Simulation summary

Formula & Space group & System & Functional & net magnetic moment μ [μB per atom] \\
\hline
TiOsFeAl & F-43m & +3.6% biaxial strain in the (001) plane, other dimensions held & OFR2 & 0.22 \\